Compound & Space group & Case & Theory & Result \\
\hline
Ni$_{2}$AlAs & Pmn2$_{1}$, No. 31 & +0.8% biaxial strain in the (001) plane & DFT-LDA & calculated E$_{gap}$ 0.0 eV \\
rock-salt NaBr & Fm-3m, No. 225 & at 6 GPa & GGA-PBE & average electron effective mass 0.30 mₑ \\
ZrHf$_{2}$MoSi$_{8}$ & C222, No. 21 & - & RPBE & electronic density of states near the Fermi level (within about 0.4 eV) 0.310 states/eV per atom \\
CaSeO$_{4}$ & Cmcm, No. 63 & on the lattice of CaSO4 & r²SCAN & frequency of the lowest Γ-point optical mode (negative values denote imaginary frequencies) 34.97 1/cm \\